DFT results

La3Al11 [Immm] by DFT (r2SCAN) → electrons per atom (filled shells, La 5d) 2.5, band centre from the Fermi level (filled shells, La 5d) -2.40 eV, electrons per atom (filled shells, La 4f) 0.2, band centre from the Fermi level (filled shells, La 4f) -1.58 eV, electrons per atom (filled shells, Al 3p) 2.0, band centre from the Fermi level (filled shells, Al 3p) -3.30 eV
MoInAgO₅ [C2/c] by DFT (r2SCAN) → electrons per atom (filled shells, Mo 4d) 3.4, band centre from the valence band top (filled shells, Mo 4d) -5.35 eV, electrons per atom (filled shells, O 2p) 4.8, band centre from the valence band top (filled shells, O 2p) -3.36 eV
Sn₃Y₁₀Sb₃ [P6̄2m] by DFT (r2SCAN) → electrons per atom (filled shells, Y 4d) 2.1, band centre from the Fermi level (filled shells, Y 4d) -1.87 eV, electrons per atom (filled shells, Sn 5s) 1.3, band centre from the Fermi level (filled shells, Sn 5s) -7.67 eV, electrons per atom (filled shells, Sn 5p) 3.2, band centre from the Fermi level (filled shells, Sn 5p) -2.23 eV
La2NiP [Cmcm] by r2SCAN+rVV10 → electrons per atom (filled shells, P 3p) 3.8, band centre from the Fermi level (filled shells, P 3p) -2.42 eV